Calculated properties

ZnBaS₂ (Pnma, No. 62)
functional: r2SCAN+rVV10
magnitude of e²qQ/h at the Zn site: 18.7 MHz
max. NQR freq. (Zn): 5.62 MHz

HfCrN₂ (R3̄m, No. 166)
functional: DFT (r2SCAN)
magnitude of e²qQ/h at the Hf site: 299 MHz
max. NQR freq. (Hf): 64.2 MHz
Vzz(N): -0.17 ×10²¹ V/m²
EFG asymmetry (N): 0.00
magnitude of e²qQ/h at the N site: 0.085 MHz
max. NQR freq. (N): 0.064 MHz

CrZrSi (Pnma, No. 62)
functional: DFT (r2SCAN)
magnitude of e²qQ/h at the Cr site: 4.53 MHz
max. NQR freq. (Cr): 2.30 MHz
Vzz(Si): 0.55 ×10²¹ V/m²
EFG asymmetry (Si): 0.16

NiLaSb₂ (I4/mmm, No. 139)
functional: DFT (r2SCAN)
magnitude of e²qQ/h at the Ni site: 2.13 MHz
max. NQR freq. (Ni): 1.06 MHz

BeLi₂NaF₆ (C2/c, No. 15)
functional: DFT (r2SCAN)
magnitude of e²qQ/h at the Li site: 0.102 MHz
max. NQR freq. (Li): 0.055 MHz
Vzz(Be): -0.12 ×10²¹ V/m²
EFG asymmetry (Be): 0.41
magnitude of e²qQ/h at the Be site: 0.153 MHz
max. NQR freq. (Be): 0.079 MHz

ZnTiZr₂C (P4/mmm, No. 123)
functional: DFT (r2SCAN)
magnitude of e²qQ/h at the Ti site: 84.1 MHz
max. NQR freq. (Ti): 18.0 MHz
Vzz(Zn): -1.61 ×10²¹ V/m²
EFG asymmetry (Zn): 0.00
magnitude of e²qQ/h at the Zn site: 4.76 MHz
max. NQR freq. (Zn): 1.43 MHz

wurtz-stannite CdAg₂GeS₄
functional: DFT (r2SCAN)
magnitude of e²qQ/h at the Ge site: 3.11 MHz
max. NQR freq. (Ge): 0.507 MHz

(C4H4N2)(C2I2F4) (P-1)
functional: r2SCAN+rVV10
magnitude of e²qQ/h at the I site: 2085 MHz
max. NQR freq. (I): 625 MHz

NaBaPaO4 (Imma)
functional: DFT (r2SCAN)
magnitude of e²qQ/h at the Ba site: 28.4 MHz
max. NQR freq. (Ba): 14.3 MHz
Vzz(Pa): 56.7 ×10²¹ V/m²
EFG asymmetry (Pa): 0.70

Ru₂Sr₂GeSi (P4mm, No. 99)
functional: DFT (r2SCAN)
magnitude of e²qQ/h at the Ge site: 9.36 MHz
max. NQR freq. (Ge): 1.56 MHz
Vzz(Si): 2.12 ×10²¹ V/m²
EFG asymmetry (Si): 0.00

C10H24Cl4CuN4S2 (P-1)
functional: r2SCAN+rVV10
magnitude of e²qQ/h at the S site: 35.5 MHz
max. NQR freq. (S): 20.3 MHz

Bi₄ZnMgCa₂ (I4̄m2, No. 119)
functional: r2SCAN+rVV10
magnitude of e²qQ/h at the Mg site: 1.58 MHz
max. NQR freq. (Mg): 0.473 MHz
Vzz(Zn): 0.11 ×10²¹ V/m²
EFG asymmetry (Zn): 0.00
magnitude of e²qQ/h at the Zn site: 0.327 MHz
max. NQR freq. (Zn): 0.098 MHz

Pb₂CuO₂H₂Cl₃ (I4₁/acd, No. 142)
functional: r2SCAN+rVV10
magnitude of e²qQ/h at the H site: 0.279 MHz
max. NQR freq. (H): 0.210 MHz

Pd₄TiZrHfAs₄ (Pm, No. 6)
functional: DFT (r2SCAN)
magnitude of e²qQ/h at the Zr site: 12.5 MHz
max. NQR freq. (Zr): 3.70 MHz
Vzz(Ti): -1.63 ×10²¹ V/m²
EFG asymmetry (Ti): 0.31
magnitude of e²qQ/h at the Ti site: 9.73 MHz
max. NQR freq. (Ti): 2.06 MHz

K2Na3GaBr6 (C2/m)
functional: r2SCAN+rVV10
magnitude of e²qQ/h at the Ga site: 1.98 MHz
max. NQR freq. (Ga): 0.988 MHz

Bi₂Rb₂CsCl₉ (P3̄m1, No. 164)
functional: r2SCAN+rVV10
magnitude of e²qQ/h at the Rb site: 1.55 MHz
max. NQR freq. (Rb): 0.773 MHz
Vzz(Bi): -4.70 ×10²¹ V/m²
EFG asymmetry (Bi): 0.00
magnitude of e²qQ/h at the Bi site: 48.0 MHz
max. NQR freq. (Bi): 8.00 MHz